{"compound": "the reaction CH3O* → CH3* + O* on Ir(100)", "method": "optB88-vdW//rev-vdW-DF2", "remark": "not checked against measurements", "reaction energy E_rxn, non-interacting separate adsorbates [eV]": -0.12}
{"compound": "CO decomposition (CO* → C* + O*) on Ni/Si-terminated NiSi(111) predosed with 8.6 CO per nm²", "system": "simulation cell of 1.16 nm² in the surface plane", "method": "optB88-vdW//rev-vdW-DF2", "remark": "the same calculation in rev-vdW-DF2 missed its lab check on clean surfaces' barriers; the surface itself rearranges; the layer rearranges into a higher form than its reference, and a lower one may exist; the barrier may be far too high, as the path may not begin at the reactant's lowest pose", "activation barrier for the back reaction starting from separately adsorbed products [eV]": 2.67}
{"compound": "H-covered Si(111)", "system": "reaction GeH3SiH3(g) + H* → GeH3* + SiH4(g) (exchange with a surface group; the molecule's Ge atom gives one of its own H atoms to the leaving group, and takes the surface's) at a surface Si atom, 1.15 nm² cell", "method": "transition-state theory on HSE06-D3(BJ)//r2SCAN+rVV10 with a ωB97M-V cluster correction", "remark": "not checked against measurements", "log10 of the gas-surface reaction rate per available site (s⁻¹) at a reactant partial pressure of 1 Torr and 400 °C": -6.7, "log10 of the gas-surface reaction rate per available site (s⁻¹) at a reactant partial pressure of 1 Torr and 600 °C": -4.4, "log10 of the gas-surface reaction rate per available site (s⁻¹) at a reactant partial pressure of 1 Torr and 800 °C": -2.9, "log10 of the gas-surface reaction rate per available site (s⁻¹) at a reactant partial pressure of 1 Torr and 1000 °C": -1.9, "lg(k/s⁻¹) for passage over the barrier from the adsorbed state at 400 °C": 1.7, "lg(k/s⁻¹) for passage over the barrier from the adsorbed state at 600 °C": 4.3}
{"compound": "α-quartz silicon dioxide", "space_group": "P3_221", "system": "S substitutional on O complexed with a Si vacancy (S_O–V_Si), charge -1, spin 1/2, about C1 symmetry, nucleus: O with 1 Si at 1.58 Å, 2.22 Å from the atom with the most spin", "method": "HSE06", "remark": "this charge is never the stable one", "spin-up minus spin-down p occupation in the atom's PAW sphere [electrons]": 0.239}
{"compound": "low-k organosilicate glass (SiCOH) with a 1:1 CH3:Si ratio (Si22C22O33H66 supercell)", "system": "reaction Si-CH3 + HBr → Si-Br + CH4 of one molecule with one Si-CH3 bond, at a representative bond of 1.84 Å, the attacked Si has O at 1.62, 1.63 and 1.63 Å and C at 1.84 Å, the leaving C has 3 H and 1 Si at angles of 111°, 111°, 111° to the bond", "method": "PBE0-D3(BJ) on r2SCAN+rVV10 geometries", "remark": "the glass is a bond-switching model", "calculated zone-center band gap of the bare supercell before adding the molecule [eV]": 7.65, "calculated Eg(Γ) of the cell in the reactant complex [eV]": 7.61, "calculated Γ-point band gap of the cell at the transition state [eV]": 5.80, "calculated Eg(Γ) of the product cell [eV]": 7.65}
{"compound": "otherwise clean GaAs(110) surface", "system": "reaction CH3* + H* → CH4(g) (recombinative desorption) at two bonded surface atoms (Ga-CH3 and Sb-H), 1.35 nm² slab cell", "method": "transition-state theory on RPBE//r2SCAN+rVV10", "remark": "r2SCAN+rVV10 missed its lab check on barriers", "log10[k(400 °C)/s⁻¹]": 4.4, "log10[k(550 °C)/s⁻¹]": 6.0, "log10[k(700 °C)/s⁻¹]": 7.0}
{"compound": "amorphous HfO2 with 6.7 OH per nm²", "system": "surface O atom (bonded to Hf, and to Si of the adsorbate; accepting an H bond from O; level with the adsorbate-free surface's top heavy atom) beside reacted SiH3Cl (split into SiH3 (on O) and Cl (on Hf)), coverage 0.84 per nm²", "method": "HSE06 ΔSCF on r2SCAN+rVV10 geometries", "remark": "its lab check passed, but had no case like this; one small patch, and a learned potential made the glass; other products may be lower", "binding energy Eb of the oxygen 1s level with respect to the vacuum level of the surface without adsorbates (calibrated to one measured line) [eV]": 535.77, "EB(O 1s) − EB(substrate O 1s) [eV]": 1.42}
{"compound": "amorphous Ga-Zn mixed oxide with a molar Ga-to-Zn ratio of 2:1", "system": "O atom (neighbours Ga at 1.83 Å (which has 4 O), Ga at 1.84 Å (5 O), Zn at 2.16 Å (6 O)), no defects, quench #1, broadening = 1 eV, energy calibrated to expt. ZnO peak", "method": "LAK with a full core hole on r2SCAN geometries", "remark": "not checked against measurements; a learned potential made the glass", "O K-edge absorption cross section at the 1st of 3 peaks [Mb]": 1.06, "O K-edge XANES peak height (absolute cross section, 2nd of 3 peaks) [Mb]": 0.81, "O K-edge XAS peak height (absolute cross section, 3rd of 3 peaks) [Mb]": 0.40}